Computed values

crystal, case, theory, remark, ¹⁷O quadrupolar coupling constant C_Q [MHz]
amorphous InGaZnO4 cooled from the melt at 270 K/ps, "O atom (bonded to 2 Ga and 2 Zn; 3.96 Å from the defect) at an O vacancy holding one H (charge -1; as H on metal; the missing O was bonded to 2 In, 1 Ga and 1 Zn; nearest metals In at 1.9 Å, Ga at 1.9 Å, Zn at 2.0 Å, In at 2.7 Å and Ga at 3.6 Å)", HSE06 on r2SCAN geometries, "such values missed their lab check; a learned potential made the glass; it may ionize in a larger cell; metals trap two of the electrons, and in HSE06 such forms are almost never as stable as charge +1", 2.86
amorphous In-Zn oxide (In:Zn = 1:3), "O atom (bonded to 2 In and 2 Zn; 3.69 Å from the defect) at an O vacancy holding one H (charge +1; as H on metal; the missing O was bonded to 4 Zn; nearest metals Zn at 1.7 Å, Zn at 2.0 Å, Zn at 2.4 Å, Zn at 2.6 Å and Zn at 3.4 Å)", HSE06 on r2SCAN geometries, such values missed their lab check; a learned potential made the glass; includes a lasting rearrangement of the glass, 2.07